First-principles data

Within ωB97M-V//ωB97X-D3(BJ), the gas-phase ion-pair formation e⁻ + BCl2(NH2) → BCl2⁺ + NH2⁻ + e⁻ (remark: not checked against measurements) is found to have a thermodynamic energy threshold E_thr at 0 K of 12.40 eV.

Within optB88-vdW//r2SCAN+rVV10, dimethylbis(methylcyclopentadienyl)hafnium adsorbed on a full inhibitor layer of acetic acid (bound by AcOH + OH* → C2H3O2* + H2O; 3.4 per nm²), less one molecule per cell, on amorphous SiO2 with 4.1 OH per nm² (1.45 nm² cell) (remark: not checked against measurements; one patch of a glass that a learned potential made; the slab has a lower form) is found to have an E_ads of the molecule (negative = bound) of -1.03 eV.